monoclinic Ga6NAs4Sb (space group No. 8), neutral v_Ga (site 3 of 6), 36-atom cell, from the pure elements; r2SCAN; energy of formation 1.80 eV
VSn3SSe7 (space group Pm); r²SCAN+D3(BJ); largest on-site spin moment 1.262 Bohr magnetons